Computed values

According to transition-state theory on optB88-vdW//r2SCAN+rVV10, the reaction [C7H5O2]* + HfCl4 → Cl* + [C7H5O2]HfCl3* at a full inhibitor layer of benzoic acid (bound by PhCOOH + OH* → C7H5O2* + H2O; 5.0 per nm²), less one molecule per cell, on non-crystalline HfO₂ with 6.7 surface OH groups per square nanometer (1.19 nm² cell, gas at 10 Pa) (remark: not checked against measurements; an unconfirmed saddle; in the adsorbed product the ligand only bridges to the surface; one patch of a glass that a learned potential made; other bonds change too; the product can fall back, so it assumes a further step that takes 1 s; with estimated vibrations) has a log10 of the net turnover frequency in s⁻¹ at 150 °C, neglecting competing reactions of -9.9, a log10 of the net turnover frequency in s⁻¹ at 250 °C, neglecting competing reactions of -10.6 and a log10 of the net turnover frequency in s⁻¹ at 350 °C, neglecting competing reactions of -11.0.

At the transition-state theory on optB88-vdW//r2SCAN+rVV10 level, the reaction Ru(chd)(CO)3 → Ru(chd)(CO)2* + CO* (Ru(chd)(CO)3 = tricarbonyl(1,3-cyclohexadiene)ruthenium) at a full inhibitor layer of 3-hexyne (bound by hexyne → C6H9* + ½ H2; 2.8 per nm²) on bare TiN(100) surface (1.78 nm² cell, gas at 10 Pa) (remark: not checked against measurements; from a constrained structure, not a true saddle; the product can fall back, so it assumes a further step that takes 1 s; with estimated vibrations) shows a log10 of the net turnover frequency in s⁻¹ at 150 °C, neglecting competing reactions of -20.4, a log10 of the net turnover frequency in s⁻¹ at 250 °C, neglecting competing reactions of -19.4 and a log10 of the net turnover frequency in s⁻¹ at 350 °C, neglecting competing reactions of -18.7.

According to rev-vdW-DF2//r2SCAN+rVV10, the reaction Hf(MeCp)2Me(OMe) → Hf(MeCp)2(OMe)* + Me* (opening one of the surface's Si-O bonds; Hf(MeCp)2Me(OMe) = methoxo(methyl)bis(methylcyclopentadienyl)hafnium) on dried a-SiO₂ with strained, exposed Si sites and 1.4 free OH/nm² (1.45 nm² cell) (remark: r2SCAN+rVV10 missed its lab check on barriers; a higher saddle may lie on the way; one patch of a glass that a learned potential made; the slab has a lower form) has a ΔE‡ (from the adsorbed state) of 0.80 eV and a transition-state energy referenced to the reactants at infinite separation of -1.03 eV.